[phonons alone in r2SCAN, at 300 K] Li3Cu2P2 (space group R-3m, #166): electron mean free path λ at 300 K (r2SCAN) = 20.7 nm
[phonons alone in r2SCAN, at 300 K] RaGa2 (space group P6/mmm, #191): electron mean free path λ at 300 K (r2SCAN) = 3.8 nm
[phonons alone in r2SCAN, at 300 K] MgZr3P4 (space group Pm-3m): electron mean free path λ at 300 K (r2SCAN) = 5.8 nm
[phonons alone in r2SCAN, at 300 K] Na2RhH3 (space group Immm, #71): electron mean free path λ at 300 K (r2SCAN) = 32.9 nm
[phonons alone in r2SCAN, at 300 K] LiNi2Al4 (space group I41/amd): electron mean free path λ at 300 K (r2SCAN) = 15.0 nm
[phonons alone in r2SCAN, at 300 K] LaIr2Ge2 (space group I4/mmm, #139): electron mean free path λ at 300 K (r2SCAN) = 10.9 nm
[phonons alone in r2SCAN, at 300 K] Zr2Zn3Ga3 (space group Fmmm): electron mean free path λ at 300 K (r2SCAN) = 15.8 nm
[phonons alone in r2SCAN, at 300 K] LaRhZn2Al2 (space group Cmmm, #65): electron mean free path λ at 300 K (r2SCAN) = 6.5 nm